trigonal Pt5S3Se6Te in P3m1, +2.25% biaxial strain in the (0001) plane by v2-sregTM → density of states within about 0.4 eV of the Fermi level 0.268 states/eV per atom
monoclinic VAg5 in P2/m, at 1.5 GPa by r²SCAN → density of states within about 0.4 eV of the Fermi level 0.457 states/eV per atom, largest spin moment on one atom 2.749 μB
tetragonal Ti3RuZn2 in P4/mmm by r²SCAN → density of states within about 0.4 eV of the Fermi level 0.552 states/eV per atom
rhombohedral TaCr3S8 in R-3m, spins up-up-down by r²SCAN → density of states within about 0.4 eV of the Fermi level 0.519 states/eV per atom, spin polarisation near the Fermi level 18.96 %, largest spin moment on one atom 2.520 μB, energy relative to the parallel start 86.52 meV per Cr atom
Nb2Pt2Se5Te3 in P3m1, on the lattice of Ti2Pt2Se5Te3 by r2SCAN+D3(BJ) (remark: doubtful: the average over energy may be far from the value at the Fermi level itself, and can even change the other way) → density of states within about 0.4 eV of the Fermi level 0.505 states/eV per atom
rhombohedral Zr2Ti2Ru3N7 in R3m, -1% biaxial strain in the (0001) plane by r2SCAN+SOC → density of states within about 0.4 eV of the Fermi level 0.319 states/eV per atom
orthorhombic Hf2TiNi4Ge4 in Immm, +1.6% uniaxial strain along [010], other dimensions held by r2SCAN+rVV10 → density of states within about 0.4 eV of the Fermi level 0.412 states/eV per atom, energy relative to the unstrained cell 2.923 meV/atom, uniaxial stress, positive in tension 4.112 GPa
trigonal Cu5Pt7 in P3m1 by BLYP → density of states within about 0.4 eV of the Fermi level 0.774 states/eV per atom